Simulation summary

compound  symmetry  theory  elastic Debye temperature [K]
Sc$_{3}$Co$_{6}$AlIn$_{2}$  No. 12  DFT (PBEsol)  435.8
ZrTa$_{2}$Mo  No. 123  DFT (PBEsol)  236.2
CsTlZrF6  P312  DFT (PBEsol)  131.3
Nb$_{8}$Ni$_{3}$Ru  No. 12  DFT (PBEsol)  328.2